Calculated properties

Within r2SCAN, a Zn atom (bonded to 4 O; 3.49 Å from the defect) at an O vacancy holding one H (charge +1; as H on metal; the missing O was bonded to 1 Ga and 2 Zn; nearest metals Ga at 1.7 Å, Zn at 2.0 Å, Zn at 2.1 Å, Ga at 3.0 Å and Zn at 3.4 Å) in amorphous Ga-Zn-O with Ga:Zn = 1:2 (remark: not checked against measurements; a learned potential made the glass; without the cell's charged background, about 0.2 eV higher per unit of positive charge; with the core hole its sign may differ) is found to have an initial-state Zn 1s core-level binding energy shift relative to the Zn average in the defect-free film of -0.10 eV and an initial-state contribution to the Zn 1s binding energy shift, referenced to the same atom with no defect present of 0.20 eV.
A W atom (bonded to 5 S at 2.37 to 2.40 Å; 2.3 Å from the defect's centre; 3.0 Å into the monolayer WS2 from the other interface) at an S vacancy (charge 0; 1.5 Å into the monolayer WS2 from the interface) in a stack of a-HfO2/1L-WS2 heterostructure was studied in HSE06 on HSE06+D3(BJ) geometries (remark: one small model of the interface), where its ground-state intrinsic atomic orbital charge q_IAO of W equals 0.39 e.
A metal with a share of the trapped electrons at an O vacancy (charge 0) in amorphous In-Ga-Zn oxide (In:Ga:Zn = 10:1:1) was studied in LAK on r²SCAN geometries (remark: such values missed their lab check; a learned potential made the glass; some sites may ionize in a larger cell; some sites aren't minima in HSE06; some sites include a lasting rearrangement of the glass), where its magnitude of the ⁷¹Ga quadrupole coupling constant C_Q, averaged over 7 sites where the metal is Ga equals 14.6 MHz, its smallest magnitude of the ⁷¹Ga quadrupole coupling constant C_Q over 7 sites where the metal is Ga equals 8.0 MHz, its upper end of the range of unsigned ⁷¹Ga quadrupole couplings C_Q at 7 such gallium sites equals 19.3 MHz and its 1σ spread in the absolute ⁷¹Ga quadrupole coupling constant C_Q across 7 sites where the atom is Ga equals 4.4 MHz.
An O atom (of a hydroxyl; neighbours Ga at 1.94 Å (which has 4 O), Ga at 2.04 Å (6 O), In at 2.46 Å (3 O); H at 0.982 Å; 0.98 Å from the defect) at interstitial H (charge -1; as a hydroxyl; nearest metals Ga at 2.5 Å, Ga at 2.6 Å, In at 2.9 Å, In at 3.1 Å and Ga at 3.3 Å) in amorphous In-Ga-O with In:Ga = 1:2 was studied in HSE06 on r²SCAN geometries (remark: such values missed their lab check; a learned potential made the glass; it may ionize in a larger cell; metals trap two of the electrons, and in HSE06 such forms are almost never as stable as charge +1; the sign means little, as η is near 1), where its nuclear quadrupole coupling constant C_Q of ¹⁷O equals -5.27 MHz and its asymmetry ηQ of the quadrupole coupling tensor equals 0.95.
A Ga atom (bonded to 5 O; to 4 O without the defect; 3.72 Å from the defect) at an O vacancy holding one H (charge +1; as H on metal; the missing O was bonded to 3 Ga; nearest metals Ga at 1.7 Å, Ga at 2.1 Å, Ga at 2.3 Å, Ga at 3.3 Å and Ga at 3.3 Å) in Ga2O3 in the amorphous state was studied in LAK on r²SCAN geometries (remark: such values missed their lab check; a learned potential made the glass), where its ⁷¹Ga NMR quadrupolar coupling parameter C_Q equals -18.1 MHz.
Within HSE06, B_Si-Ti_Si in β-Si3N4 (ground-state configuration in each charge state) (remark: the supercell may bias an open shell's anisotropy; not checked against measurements) is found to have a hydrostatic strain-induced shift in formation energy for charge state q = 0 at ΔV/V = -1.5% of -13 meV, a hydrostatic strain-induced shift in formation energy for charge state q = 0 at ΔV/V = +1.5% of 5 meV, a formation energy at -2% (001) biaxial strain relative to the unstrained crystal, q = 0 of -7 meV, a formation energy at +2% (001) biaxial strain relative to the unstrained crystal, q = 0 of -125 meV, a formation energy at -1% strain under [100] uniaxial stress relative to the unstrained crystal, charge state 0, energetically most favourable orientation of -28 meV and a formation energy at +1% strain under [100] uniaxial stress relative to the unstrained crystal, charge state 0, energetically most favourable orientation of -66 meV.
adsorbed RuO4 on the clean p(2×2)-reconstructed Si0.5Ge0.5(100) surface with buckled dimers (coverage 0.82 per nm², reacted: split into RuO (on Ge and Si), 2 × O (on Ge and Si) and O (on Si), 3 Ru-O bonds opened) was studied in rev-vdW-DF2//r²SCAN+rVV10 (remark: the same calculation in r2SCAN+rVV10 missed its lab check; one random arrangement of the alloy; other products may be lower), where its adsorption energy of the reacted state relative to the gas-phase molecule (negative if exothermic) equals -6.68 eV.
Within HSE06 on r²SCAN geometries, substitutional Mo on the Si site at the C core of the basal 90° Shockley partial dislocation in SiC (space group P6_3mc) (4H polytype, Burgers vector 1/3⟨1-100⟩, line along ⟨11-20⟩, glide plane (0001), core structure: glide set, with the single-period reconstruction, one defect per 12.3 Å of line) (remark: the same calculation in r2SCAN missed its lab check in Si; the clean core has a lower form, which was corrected for) is found to have a defect–dislocation binding energy at EF = EV + 0.51 eV, positive for attraction of 1.61 eV and a defect–dislocation binding energy at EF = EV + 2.61 eV, positive for attraction of 2.22 eV.
The reaction O-H* + GaMe3 → O-GaMe2* + CH4 (first ligand exchange) on hydroxylated monoclinic HfO2(-111) with 2.3 terminal OH, 2.3 bridging OH and 2.3 H2O per nm² (1.31 nm² supercell) was studied in ωB97M-V//r²SCAN+rVV10 (remark: r2SCAN+rVV10 missed its lab check on barriers), where its ETS relative to separated reactants equals -0.22 eV and its energy barrier of the reverse surface reaction, from adsorbed products equals 2.14 eV.
Within r2SCAN, an O vacancy near the SiO2-on-Si(001) interface after H addition to the defect (at a depth of 0.5 Å in amorphous SiO2 from interface 1) (remark: one site in one model; the passivant doesn't stay bonded at the defect; its rebonding leaves an atom further out short of a bond; not checked against measurements) is found to have a hydrogen binding energy (positive when bound, relative to the free atom) for a charge-conserving reaction at q = +2 of 1.37 eV.
Within CCSD(T)//ωB97X-D3(BJ), the silyl-transfer reaction NiCl2 + SiHCl3 → Ni(SiCl3)Cl + HCl in the gas phase (remark: not checked against measurements; a large T1 diagnostic; an atom bridges the metal and another atom in the product) is found to have a ΔH_rxn at 298 K of 59.5 kJ/mol.
Within r2SCAN, a Zn atom (bonded to 4 O; 2.97 Å from the defect) at interstitial H (charge +1; as a hydroxyl; nearest metals Zn at 2.4 Å, Zn at 2.5 Å, Zn at 2.5 Å, Zn at 2.6 Å and Zn at 2.6 Å) in amorphous In-Zn oxide (In:Zn = 1:5) (remark: such values missed their lab check; a learned potential made the glass; includes a lasting rearrangement of the glass) is found to have a ⁶⁷Zn NMR quadrupolar coupling parameter C_Q of -13.3 MHz and an asymmetry ηQ of the quadrupole coupling tensor of 0.59.
the vapor-phase ligand metathesis of TaI5 with SiCl4 giving TaClI4 and SiCl3I was studied in transition-state theory with Eckart tunneling on PBE0-D3(BJ)//ωB97X-D3(BJ) (remark: not checked against measurements), where its log₁₀ of the rate coefficient in cm³ molecule⁻¹ s⁻¹ at 100 °C in the high-pressure limit equals -27.4, its log₁₀ of the rate coefficient in cm³ molecule⁻¹ s⁻¹ at 200 °C in the high-pressure limit equals -24.8, its log₁₀ of the rate coefficient in cm³ molecule⁻¹ s⁻¹ at 300 °C in the high-pressure limit equals -23.2 and its log₁₀ of the rate coefficient in cm³ molecule⁻¹ s⁻¹ at 400 °C in the high-pressure limit equals -22.0.
Within PBEsol, an isolated Pd adatom on Ru(10-10) is found to have a distance to the closest Ru atom at the energetically most favorable site of 2.62 Å, a height above the topmost atom of the clean surface at the most stable adsorption site of 1.57 Å, a Bader charge q in the most favorable site of -0.17 e and an absolute Hirshfeld spin moment of the adatom at its most stable site of 0.00 Bohr magnetons.
Within r2SCAN, titanium-doped Hf0.75Zr0.25O2, orthorhombic, space group Pbcn (No. 60), 3.12% cation-site doping (zero external stress, random alloy modelled by one Hf23Zr8TiO64 SQS) (remark: not checked against measurements) is found to have a ΔE vs. Pca2_1 of 23.7 meV per formula unit.
An O atom (in C5H5MgO3; bonded to C and O; accepting an H bond from O; one of 2 alike) of the adsorbed product of the step O-Mg(C5H5)* + O3 → O-Mg(C5H5O3)* (earlier: MgCp2 binds at O-H and loses Cp as CpH) on hydroxylated α-cristobalite SiO2(101) (single silanols, 4.9 OH/nm²) (surface coverage 0.61 nm⁻²) was studied in r²SCAN+rVV10 (remark: the product may have lower forms), where its d(O–C) equals 1.46 Å, its interatomic distance between bonded O atoms equals 1.48 Å, its accepted H-bond length (H···acceptor, O donor) equals 1.79 Å and its height above the topmost non-hydrogen atom of the adsorbate-free surface equals 1.5 Å.